Calculated properties

## SnSi6 in Cm, neutral Si vacancy (VSi) (site 1 of 12), 42-atom cell
BLYP results
calculated gap between filled and empty levels: 0.000 eV

## In2Al5P3Sb4 in Cm, neutral Al vacancy (site 5 of 5), 42-atom cell
PBEsol0 results
remark: doubtful: the moment doesn't fit the electron count, so bands are partly filled on this k-mesh
calculated gap between filled and empty levels: 0.000 eV
net spin moment of the cell: 1.5 μB
largest spin moment on one atom: 0.134 μB

## silver aluminum telluride in I-42d, Fe-on-Al substitution (FeAl), 1 in 8
PBEsol results
calculated gap between filled and empty levels: 0.000 eV

## Ga2Al5P4Sb3 in R3m, Sn-on-Al substitution (SnAl) (site 1 of 5), 20% Sn
HSE06 results
calculated gap between filled and empty levels: 0.000 eV

## Ag2TlAlS4 in I-4, Si substituting for Al, 1 in 4
HSE06 results
remark: doubtful: a missing or small moment may come from starting with too little spin, or none
calculated gap between filled and empty levels: 0.000 eV

## silver tetracyanoborate in P-43m, Mo-on-Ag substitution (MoAg), 1 in 4
HSE06 results
remark: doubtful: the run may have ended in a false, metastable or unconverged electronic or spin state
calculated gap between filled and empty levels: 0.441 eV

## Ga5AlN4P2 in P3, neutral N vacancy (next to 1 Al and 3 Ga), 36-atom cell
DSH results
calculated gap between filled and empty levels: 0.000 eV

## In2AlNP2 in P1, C substituting for N (next to 4 In), 1 in 4
HSE06 results
calculated gap between filled and empty levels: 0.000 eV